Relaxed structures from a DFT study of interstitial Cu near the interface of amorphous HfO2 on amorphous In3GaZn2O8

They can include metastable forms and reference structures, such as a clean host or a free molecule. Learned potentials proposed many of the starting structures, and made any amorphous part.

A periodic cell (CuGa10Hf40In30O160Zn20, charge +3), relaxed in r2SCAN:
261
Lattice="11 0 0 0 11 0 0 0 26.6804" pbc="T T T"
In 1.689 9.324 0.245
O 4.637 5.912 0.387
Cu 6.651 6.627 0.448
O 5.129 10.968 0.479
Ga 0.852 4.115 0.702
O 3.427 8.296 0.686
In 9.617 1.858 0.92
O 10.517 5.44 0.908
Zn 5.03 1.82 1.109
O 7.09 5.02 1.234
O 0.274 7.87 1.154
O 7.488 9.709 1.494
O 8.705 7.317 1.682
In 9.722 9.461 1.75
O 0.589 2.7 1.926
O 1.996 5.135 1.872
O 0.744 10.259 1.913
In 4.692 9.576 1.957
In 1.836 1.027 2.118
In 3.651 6.571 2.096
Zn 7.245 0.451 2.327
O 3.581 2.187 2.444
Zn 5.901 4.087 2.431
In 8.884 5.254 2.351
Ga 0.723 6.481 2.366
O 9.265 0.444 2.47
O 6.425 2.268 2.502
Zn 7.172 8.125 2.571
O 9.123 3.202 2.748
O 5.28 7.728 2.873
O 3.096 10.477 3.012
O 2.09 7.392 3.235
Zn 3.026 3.858 3.259
O 4.629 5.066 3.406
O 5.778 10.703 3.511
O 10.533 5.904 3.648
In 1.517 9.274 3.749
Zn 4.274 0.902 3.883
O 10.268 9.101 3.873
Zn 7.751 2.478 3.999
In 10.987 3.405 3.995
O 0.704 1.277 4.243
O 7.872 5.651 4.225
In 9.932 0.142 4.53
O 7.346 8.196 4.557
O 1.858 4.01 4.735
In 5.678 6.557 4.714
In 9.328 7.345 4.702
O 7.983 0.711 4.93
In 6.623 9.967 5.331
O 3.501 1.359 5.522
O 9.76 3.653 5.623
O 7.021 3.124 5.7
O 3.779 6.909 5.663
O 1.826 9.297 5.788
Ga 8.066 4.673 5.867
In 1.54 1.133 6.246
In 2.579 5.248 6.251
O 4.736 9.693 6.311
O 6.346 5.596 6.382
O 10.651 0.05 6.514
Ga 3.334 8.465 6.549
O 9.846 7.971 6.574
Ga 4.254 0.395 6.931
Zn 5.485 3.561 6.916
In 7.627 1.425 6.986
Zn 0.298 9.177 7.009
O 7.467 10.33 7.187
O 5.57 1.552 7.42
O 8.833 5.323 7.436
O 3.838 4.268 7.515
O 0.977 5.543 7.47
In 10.564 3.973 7.678
O 2.718 0.271 7.898
O 0.86 2.263 7.915
Ga 9.131 7.051 7.971
O 9.087 2.328 8.084
Zn 6.333 6.07 8.219
O 2.833 8.079 8.276
In 10.319 0.585 8.581
O 6.327 4.085 8.793
O 7.524 7.561 8.76
O 0.489 9.766 8.868
Zn 1.453 6.719 8.991
In 7.025 9.676 9.103
O 10.412 7.028 9.294
Zn 5.417 1.307 9.448
Zn 2.118 1.94 9.366
In 2.627 9.784 9.537
In 4.301 4.462 9.592
O 4.974 10.373 9.579
O 7.292 1.202 9.68
O 9.051 10.039 9.73
In 8.008 3.37 9.761
O 10.037 4.25 9.8
O 3.978 2.438 9.878
O 5.264 6.423 9.853
O 2.628 5.651 10.246
Ga 10.505 8.807 10.273
O 10.444 1.2 10.54
O 2.303 0.456 10.733
O 1.327 8.026 10.717
Ga 9.799 5.916 10.795
In 7.005 7.073 11.034
In 3.746 7.197 11.122
O 1.649 2.957 11.204
O 8.003 5.267 11.172
O 6.652 9.104 11.18
In 8.523 0.569 11.251
O 9.172 7.674 11.343
In 10.597 3.046 11.588
O 3.539 9.163 11.596
Ga 5.146 10.126 11.563
O 8.487 2.694 11.764
Zn 0.782 0.407 11.881
In 3.563 1.923 11.932
O 4.056 4.082 12.075
In 2.023 4.79 12.124
O 10.815 9.709 12.098
O 5.431 0.891 12.218
O 10.862 5.239 12.192
O 5.385 6.773 12.551
In 1.331 8.342 12.805
Zn 8.057 4.215 12.907
In 9.132 8.805 13.118
O 8.077 10.713 13.051
O 10.793 1.52 13.164
O 2.584 6.597 13.205
Ga 4.99 5.103 13.253
O 2.57 0.973 13.543
O 5.199 9.859 13.677
O 6.397 4.088 13.787
O 10.701 7.499 13.897
O 1.224 3.929 13.97
Zn 5.864 8.053 13.994
O 7.716 7.701 14.066
Hf 6.357 0.42 14.213
Zn 3.373 10.358 14.33
O 9.183 4.604 14.431
Hf 10.965 5.584 14.399
Zn 9.751 0.729 14.664
Hf 1.18 2.03 14.696
O 2.222 8.767 14.705
O 4.32 5.291 14.996
O 5.186 1.929 15.079
Hf 3.14 6.972 15.344
O 8.07 0.418 15.407
O 0.466 10.969 15.388
O 10.406 2.447 15.65
Zn 8.285 6.709 15.555
O 4.886 7.976 15.678
Hf 5.816 3.889 15.752
O 1.485 5.914 15.859
O 2.455 2.384 16.226
O 5.846 10.763 16.183
O 9.986 5.949 16.292
O 3.106 10.725 16.285
O 7.469 2.788 16.383
O 6.983 5.417 16.388
Hf 9.22 3.874 16.459
Hf 1.351 9.737 16.638
Hf 4.338 1.205 16.832
O 7.629 7.933 17.048
Hf 5.809 8.938 17.199
Hf 7.787 0.911 17.32
O 4.662 3.415 17.343
O 2.522 7.819 17.325
O 10.808 8.288 17.368
O 0.128 4.104 17.611
Hf 0.638 6.418 17.67
O 9.485 10.671 17.655
Hf 2.017 3.317 17.913
O 9.258 2.074 18.228
O 5.94 1.27 18.312
O 8.603 4.623 18.279
Hf 7.053 6.021 18.344
Hf 9.041 8.798 18.316
O 5.293 7.374 18.419
O 4.482 9.888 18.546
O 7.229 10.021 18.523
O 1.303 10.643 18.472
O 3.367 1.884 18.668
O 2.181 5.18 18.741
O 0.904 2.114 19.116
Hf 10.494 0.547 19.209
Hf 3.558 8.123 19.285
Hf 5.232 2.993 19.405
Hf 10.053 3.657 19.441
O 5.971 4.821 19.378
O 10.672 5.857 19.533
O 8.343 7.175 19.482
O 1.446 7.694 19.748
Hf 2.516 0.637 20.046
O 9.999 9.455 20.005
Hf 5.931 10.702 20.037
O 6.832 2.438 20.482
O 4.532 1.037 20.712
O 9.838 1.911 20.683
Hf 1.516 5.756 20.65
O 3.604 6.602 20.661
O 2.737 9.666 20.723
O 8.785 4.492 20.838
O 0.653 0.155 20.993
O 0.52 3.955 21.043
O 5.154 9.057 20.95
O 4.269 3.679 21.121
Hf 9.285 6.362 21.122
Hf 0.702 9.06 21.175
O 7.374 10.712 21.39
O 2.314 1.883 21.691
O 0.088 6.937 21.933
Hf 0.333 2.101 22.046
Hf 7.453 3.475 21.966
Hf 4.392 5.467 22.144
O 7.986 7.601 22.075
O 6.397 5.222 22.335
Hf 3.914 9.138 22.527
Hf 4.143 2.12 22.604
O 2.274 5.644 22.572
Hf 8.212 9.511 22.623
O 1.957 8.536 22.825
O 10.23 9.364 22.792
O 4.214 0.021 23.093
O 8.941 2.589 23.192
O 8.793 5.411 23.238
O 6.204 2.364 23.266
O 4.794 7.365 23.306
O 4.021 4.034 23.607
O 0.625 0.649 23.728
O 0.5 3.216 23.79
Hf 7.194 6.604 23.77
Hf 1.31 6.868 23.801
O 8.646 10.881 24.226
O 7.26 8.668 24.25
O 3.216 1.819 24.517
Hf 9.806 4.103 24.458
Hf 7.588 1.629 24.587
Hf 10.534 10.227 24.661
O 3.713 9.23 24.841
O 6.158 0.171 24.889
O 10.829 5.933 24.893
O 5.717 5.703 24.951
Hf 4.147 0.142 25.224
O 2.785 6.284 25.154
Hf 1.226 1.855 25.28
O 0.588 8.479 25.253
O 8.156 3.402 25.452
Hf 3.848 4.372 25.523
Hf 4.425 7.444 25.483
O 8.176 6.459 25.704
Zn 6.682 4.314 26.104
Hf 7.299 9.901 26.067
O 10.869 0.536 26.205
O 10.642 3.124 26.185
O 2.185 3.541 26.236
O 9.293 9.158 26.227
Hf 9.998 7.119 26.349
O 5.162 3.117 26.382
O 2.432 0.347 26.513
O 6.034 8.26 26.545
O 7.952 0.935 26.591

A periodic cell (CuGa10Hf40In30O160Zn20, charge +3), relaxed in r2SCAN:
261
Lattice="11 0 0 0 11 0 0 0 26.6804" pbc="T T T"
O 5.976 8.283 0.093
O 4.276 5.604 0.248
In 1.66 9.347 0.218
O 5.092 10.925 0.487
O 3.349 8.213 0.642
Ga 0.711 4.104 0.769
In 9.507 1.872 0.925
O 10.471 5.493 0.917
Zn 5.007 1.778 1.153
O 0.195 7.917 1.196
O 6.942 5.039 1.347
O 8.444 7.225 1.278
O 7.558 9.728 1.51
In 9.714 9.578 1.666
O 0.472 2.66 1.944
In 4.626 9.489 1.928
O 0.722 10.28 1.882
O 1.87 5.067 1.971
In 3.62 6.436 2.03
In 1.773 1.038 2.176
In 8.772 5.26 2.314
Zn 7.211 0.407 2.439
Ga 0.671 6.489 2.385
O 9.236 0.497 2.501
O 3.522 2.167 2.454
Zn 7.084 8.106 2.477
O 6.346 2.206 2.574
Zn 5.869 4.054 2.561
O 9.051 3.224 2.75
O 5.209 7.642 2.843
O 3.054 10.441 2.978
O 2.085 7.38 3.177
Zn 2.949 3.81 3.322
O 4.53 5.015 3.462
O 5.72 10.61 3.503
O 10.388 6.002 3.599
In 1.477 9.241 3.727
O 10.211 9.103 3.812
Zn 4.247 0.845 3.865
Zn 7.728 2.485 4.026
In 10.913 3.366 3.992
O 0.67 1.251 4.242
O 7.794 5.658 4.212
In 9.891 0.113 4.548
O 7.309 8.208 4.465
In 5.611 6.54 4.692
In 9.257 7.381 4.731
O 1.769 3.952 4.794
O 7.933 0.694 4.926
In 6.581 9.935 5.335
O 3.474 1.335 5.496
O 9.702 3.661 5.609
O 6.981 3.131 5.715
O 3.725 6.893 5.666
O 1.78 9.263 5.765
Ga 8.012 4.695 5.863
In 1.516 1.165 6.245
In 2.541 5.232 6.266
O 4.696 9.677 6.307
O 6.309 5.627 6.38
O 10.631 0.058 6.513
Ga 3.291 8.452 6.543
O 9.796 8.02 6.584
Ga 4.218 0.383 6.921
Zn 5.451 3.556 6.928
In 7.585 1.416 6.998
Zn 0.288 9.187 7.023
O 7.428 10.316 7.181
O 5.529 1.541 7.416
O 8.815 5.349 7.411
O 3.807 4.26 7.527
O 0.939 5.556 7.471
In 10.53 3.982 7.669
O 2.683 0.272 7.888
O 0.837 2.277 7.916
Ga 9.111 7.066 7.979
O 9.059 2.334 8.065
Zn 6.307 6.079 8.223
O 2.801 8.091 8.273
In 10.293 0.593 8.576
O 6.313 4.091 8.786
O 7.502 7.561 8.765
O 0.468 9.78 8.874
Zn 1.441 6.727 8.996
In 6.997 9.666 9.105
O 10.398 7.038 9.293
Zn 5.388 1.295 9.448
Zn 2.099 1.956 9.376
In 2.609 9.791 9.547
In 4.292 4.465 9.606
O 4.946 10.366 9.586
O 7.27 1.209 9.658
O 9.026 10.039 9.721
In 7.991 3.373 9.761
O 10.017 4.253 9.792
O 3.966 2.441 9.881
O 5.255 6.424 9.871
O 2.624 5.666 10.243
Ga 10.49 8.812 10.278
O 10.411 1.211 10.526
O 2.299 0.465 10.745
O 1.322 8.047 10.717
Ga 9.788 5.918 10.79
In 6.998 7.075 11.05
In 3.744 7.205 11.141
In 8.494 0.571 11.237
O 1.645 2.97 11.196
O 7.992 5.266 11.169
O 6.631 9.103 11.175
O 9.157 7.672 11.345
In 10.592 3.043 11.587
O 3.525 9.17 11.624
Ga 5.136 10.127 11.582
Zn 0.747 0.399 11.847
O 8.477 2.692 11.763
In 3.561 1.919 11.938
O 4.064 4.092 12.07
In 2.026 4.8 12.113
O 10.793 9.712 12.092
O 5.439 0.891 12.22
O 10.862 5.244 12.181
O 5.39 6.79 12.574
In 1.353 8.384 12.803
Zn 8.07 4.221 12.903
O 8.053 10.706 13.029
In 9.13 8.812 13.118
O 10.842 1.536 13.166
O 2.597 6.617 13.195
Ga 4.997 5.109 13.251
O 2.647 1.013 13.606
O 5.216 9.861 13.693
O 6.414 4.11 13.79
O 10.722 7.525 13.883
O 1.254 3.961 13.97
Zn 5.875 8.057 14.041
O 7.727 7.701 14.075
Hf 6.389 0.411 14.214
O 9.209 4.617 14.415
Hf 10.986 5.611 14.373
Zn 3.404 10.378 14.377
Zn 9.814 0.752 14.68
Hf 1.214 2.063 14.69
O 2.247 8.792 14.714
O 4.345 5.302 14.999
O 5.231 1.941 15.088
Hf 3.179 6.993 15.33
O 0.541 0.002 15.402
O 8.129 0.394 15.393
Zn 8.296 6.722 15.57
O 10.456 2.452 15.68
O 4.909 8.005 15.732
Hf 5.854 3.904 15.752
O 1.514 5.943 15.83
O 2.508 2.385 16.24
O 5.886 10.763 16.199
O 10.015 5.961 16.269
O 7.519 2.792 16.355
Hf 9.264 3.878 16.424
O 6.999 5.431 16.403
O 3.185 10.689 16.37
Hf 1.374 9.757 16.659
Hf 4.378 1.228 16.82
O 7.666 7.946 17.065
Hf 7.857 0.911 17.299
O 2.55 7.816 17.317
O 10.854 8.282 17.332
Hf 5.875 8.962 17.274
O 4.714 3.453 17.377
O 0.171 4.13 17.605
Hf 0.646 6.4 17.627
O 9.588 10.68 17.653
Hf 2.035 3.299 17.924
O 8.655 4.628 18.243
O 5.978 1.296 18.284
O 9.259 2.054 18.291
Hf 9.107 8.812 18.31
Hf 7.09 5.999 18.37
O 5.324 7.314 18.41
O 7.311 10.074 18.507
O 1.407 10.613 18.522
O 3.404 1.877 18.689
O 2.238 5.19 18.725
O 4.661 9.806 18.788
O 0.902 2.101 19.083
Hf 3.538 8.085 19.185
Hf 10.532 0.525 19.274
Hf 5.235 2.985 19.402
Hf 10.089 3.658 19.426
O 6.125 4.751 19.509
O 10.709 5.876 19.515
O 8.369 7.18 19.468
O 1.501 7.718 19.765
O 10.165 9.387 19.941
Hf 2.628 0.573 20.079
Hf 6.236 10.989 20.13
O 6.831 2.225 20.455
Hf 1.56 5.764 20.608
O 9.911 1.943 20.725
O 3.728 6.693 20.653
O 4.578 1.068 20.77
O 8.776 4.496 20.788
O 2.985 9.606 20.791
O 0.76 0.125 21.019
O 0.552 3.992 21.018
O 7.991 10.872 21.039
O 4.321 3.71 21.134
Hf 9.345 6.378 21.104
Hf 0.763 9.046 21.219
O 2.341 1.941 21.639
O 5.848 9.604 21.699
Hf 7.452 3.43 21.872
O 0.158 6.965 21.901
O 8.008 7.66 22.016
Hf 0.392 2.14 22.053
Hf 4.439 5.517 22.144
O 6.451 5.17 22.459
O 2.334 5.612 22.497
Hf 7.974 9.612 22.515
Hf 4.111 2.208 22.636
Hf 4.062 9.207 22.644
O 10.108 9.352 22.745
O 2.036 8.557 22.872
O 8.953 5.52 23.093
O 3.977 0.129 23.171
O 6.166 2.301 23.158
O 8.828 2.687 23.204
O 4.891 7.28 23.344
O 0.566 0.654 23.706
O 4.169 4.14 23.662
Hf 7.3 6.651 23.66
Hf 1.37 6.854 23.737
O 0.382 3.231 23.814
O 8.538 10.942 24.127
O 7.228 8.644 24.329
Hf 9.689 4.208 24.491
Hf 7.499 1.689 24.582
O 3.137 2.004 24.572
Hf 10.408 10.217 24.558
O 3.884 9.236 24.847
O 6.083 0.199 24.869
O 10.973 5.899 24.903
O 2.819 6.271 25.01
Hf 4.079 0.228 25.242
O 0.57 8.493 25.233
Hf 1.063 1.849 25.292
O 6.107 6.092 25.334
O 7.97 3.507 25.403
O 8.51 6.247 25.45
Hf 3.641 4.187 25.567
Hf 4.425 7.378 25.57
Hf 7.203 9.925 26.067
O 10.748 0.523 26.177
O 10.479 3.145 26.204
O 9.242 9.159 26.155
O 5.085 2.954 26.301
O 1.997 3.459 26.327
Hf 10.145 7.169 26.273
Zn 6.526 4.237 26.356
O 2.356 0.335 26.454
O 7.878 0.953 26.561
Cu 7.177 6.782 26.666

A periodic cell (CuGa10Hf40In30O160Zn20, charge +3), relaxed in r2SCAN:
261
Lattice="11 0 0 0 11 0 0 0 26.6804" pbc="T T T"
O 5.978 8.23 0.08
In 1.617 9.316 0.2
O 4.697 5.961 0.466
O 5.089 10.964 0.495
Ga 0.807 4.157 0.715
O 3.337 8.278 0.665
Cu 6.469 6.588 0.802
In 9.503 1.917 0.858
O 10.452 5.486 0.912
Zn 5.051 1.833 1.087
O 0.028 7.933 1.173
O 6.917 4.92 1.348
O 8.176 7.102 1.404
O 7.578 9.715 1.515
In 9.736 9.645 1.635
O 1.924 5.207 1.874
In 4.61 9.551 1.935
O 0.748 10.297 1.872
O 0.589 2.75 1.961
In 1.827 1.067 2.09
In 3.575 6.597 2.126
Zn 7.221 0.444 2.345
Ga 0.62 6.551 2.341
O 3.575 2.228 2.42
In 8.791 5.254 2.358
O 9.249 0.55 2.471
O 6.372 2.228 2.56
Zn 5.763 4.006 2.595
O 9.074 3.225 2.715
Zn 7.154 8.266 2.682
O 5.233 7.738 2.911
O 3.063 10.515 3.003
Zn 2.921 3.87 3.243
O 1.99 7.469 3.189
O 4.516 5.085 3.464
O 5.753 10.656 3.49
O 10.403 6.017 3.604
In 1.455 9.346 3.747
O 10.186 9.142 3.811
Zn 4.273 0.913 3.859
Zn 7.753 2.491 4.014
In 10.94 3.353 3.982
O 0.68 1.243 4.236
O 7.798 5.683 4.229
In 9.882 0.145 4.544
O 7.317 8.223 4.613
O 1.78 4.026 4.735
In 5.621 6.571 4.733
In 9.294 7.396 4.751
O 7.939 0.724 4.936
In 6.573 10.001 5.355
O 3.481 1.363 5.498
O 9.705 3.655 5.585
O 3.711 6.929 5.649
O 6.98 3.145 5.695
O 1.789 9.339 5.779
Ga 8.017 4.7 5.86
In 1.518 1.136 6.244
In 2.544 5.248 6.253
O 4.696 9.708 6.314
O 6.302 5.617 6.399
O 10.618 0.067 6.517
Ga 3.288 8.486 6.54
O 9.831 8.024 6.601
Ga 4.221 0.416 6.928
Zn 5.454 3.58 6.926
In 7.591 1.449 7.007
Zn 0.297 9.206 7.041
O 7.435 10.353 7.198
O 5.535 1.57 7.42
O 8.833 5.359 7.394
O 3.807 4.283 7.523
O 0.944 5.561 7.465
In 10.539 3.987 7.665
O 2.692 0.286 7.898
O 0.843 2.281 7.904
Ga 9.121 7.072 7.984
O 9.067 2.359 8.068
Zn 6.312 6.088 8.237
O 2.791 8.106 8.263
In 10.291 0.606 8.577
O 6.317 4.103 8.791
O 7.51 7.568 8.763
O 0.474 9.798 8.886
Zn 1.445 6.73 8.995
In 7.003 9.674 9.109
O 10.405 7.045 9.299
Zn 2.102 1.958 9.37
Zn 5.397 1.307 9.456
In 4.291 4.473 9.604
In 2.616 9.795 9.554
O 4.954 10.377 9.587
O 7.279 1.228 9.661
O 9.029 10.046 9.725
In 7.995 3.386 9.769
O 10.021 4.265 9.791
O 3.969 2.449 9.88
O 5.256 6.433 9.878
O 2.625 5.672 10.245
Ga 10.494 8.822 10.283
O 10.415 1.22 10.525
O 2.303 0.471 10.746
O 1.325 8.052 10.72
Ga 9.792 5.926 10.795
In 6.999 7.08 11.059
In 8.5 0.581 11.24
O 1.646 2.975 11.191
O 7.995 5.272 11.173
In 3.744 7.205 11.155
O 6.633 9.106 11.176
O 9.157 7.678 11.349
In 10.595 3.049 11.589
O 3.529 9.173 11.619
Ga 5.139 10.131 11.583
Zn 0.751 0.402 11.847
O 8.483 2.7 11.766
In 3.56 1.921 11.938
O 4.063 4.094 12.07
In 2.027 4.8 12.114
O 10.794 9.716 12.095
O 5.439 0.893 12.222
O 10.866 5.25 12.183
O 5.393 6.787 12.583
In 1.347 8.382 12.807
Zn 8.064 4.223 12.905
O 8.054 10.71 13.027
In 9.129 8.816 13.122
O 10.837 1.535 13.162
O 2.598 6.616 13.195
Ga 4.998 5.105 13.256
O 2.639 1.009 13.602
O 5.211 9.858 13.693
O 6.409 4.095 13.79
O 10.717 7.526 13.887
O 1.249 3.956 13.969
O 7.726 7.709 14.084
Zn 5.872 8.056 14.05
Hf 6.386 0.404 14.219
O 9.208 4.614 14.41
Hf 10.985 5.61 14.375
Zn 3.396 10.376 14.375
Zn 9.806 0.743 14.67
Hf 1.206 2.057 14.691
O 2.244 8.783 14.716
O 4.342 5.294 15.001
O 5.225 1.926 15.087
Hf 3.176 6.983 15.333
O 8.126 0.374 15.393
O 0.53 10.987 15.393
Zn 8.295 6.716 15.569
O 10.444 2.436 15.675
O 4.904 7.997 15.738
Hf 5.85 3.89 15.753
O 1.509 5.937 15.832
O 2.495 2.37 16.243
O 5.884 10.749 16.203
O 10.012 5.951 16.267
O 7.515 2.775 16.354
Hf 9.258 3.87 16.415
O 7.002 5.416 16.394
O 3.173 10.679 16.366
Hf 1.361 9.743 16.652
Hf 4.375 1.209 16.823
O 7.662 7.922 17.082
Hf 7.856 0.892 17.299
O 2.54 7.803 17.319
O 10.848 8.262 17.344
Hf 5.867 8.949 17.285
O 4.698 3.425 17.364
O 0.169 4.109 17.596
Hf 0.636 6.373 17.638
O 9.582 10.656 17.654
Hf 2.039 3.283 17.931
O 8.662 4.619 18.229
O 5.987 1.278 18.289
O 9.252 2.031 18.299
Hf 9.105 8.789 18.325
Hf 7.103 5.992 18.363
O 5.318 7.303 18.414
O 7.308 10.055 18.522
O 1.398 10.599 18.513
O 3.405 1.85 18.686
O 2.213 5.177 18.727
O 4.638 9.79 18.778
O 0.901 2.085 19.09
Hf 3.518 8.061 19.172
Hf 10.527 0.504 19.275
Hf 5.245 2.971 19.39
Hf 10.093 3.636 19.421
O 6.107 4.739 19.456
O 10.699 5.849 19.532
O 8.366 7.165 19.501
O 1.475 7.697 19.783
O 10.15 9.388 19.948
Hf 2.622 0.541 20.064
Hf 6.249 10.969 20.142
O 6.818 2.205 20.492
Hf 1.545 5.749 20.631
O 3.695 6.632 20.606
O 9.908 1.918 20.733
O 8.759 4.45 20.749
O 4.574 1.02 20.765
O 2.968 9.573 20.781
O 0.758 0.098 21.02
O 0.552 3.967 21.032
O 4.288 3.678 21.076
Hf 9.322 6.323 21.139
O 7.976 10.828 21.094
Hf 0.729 9.019 21.237
O 2.343 1.902 21.635
O 5.835 9.561 21.686
Hf 7.49 3.399 21.903
O 0.136 6.927 21.946
Hf 0.4 2.11 22.051
Hf 4.45 5.491 22.086
O 8.015 7.576 22.101
O 6.443 5.134 22.368
O 2.342 5.641 22.526
Hf 7.921 9.531 22.544
Hf 4.128 2.158 22.596
Hf 4.027 9.197 22.607
O 10.09 9.341 22.748
O 2 8.551 22.887
O 8.9 5.365 23.072
O 3.979 0.113 23.169
O 6.179 2.308 23.219
O 8.841 2.614 23.248
O 4.782 7.306 23.263
O 4.064 4.062 23.536
O 0.601 0.642 23.727
O 0.418 3.214 23.806
Hf 7.26 6.526 23.753
Hf 1.399 6.843 23.791
O 8.505 10.846 24.167
O 7.107 8.549 24.347
Hf 9.723 4.17 24.49
Hf 7.517 1.622 24.61
O 3.221 1.992 24.603
Hf 10.425 10.199 24.551
O 3.856 9.223 24.83
O 6.083 0.145 24.875
O 10.951 5.898 24.89
O 5.756 5.71 24.99
Hf 4.088 0.195 25.241
O 2.866 6.233 25.165
O 0.538 8.477 25.231
Hf 1.133 1.867 25.295
Hf 3.815 4.228 25.45
O 8.384 6.134 25.456
Hf 4.507 7.394 25.464
O 8.153 3.337 25.564
Zn 6.71 4.383 26.133
O 9.205 9.107 26.141
Hf 7.216 9.842 26.061
O 10.745 0.535 26.168
O 10.624 3.148 26.217
Hf 9.96 7.083 26.238
O 5.209 3.087 26.325
O 2.139 3.544 26.278
O 2.357 0.344 26.473
O 7.869 0.871 26.596
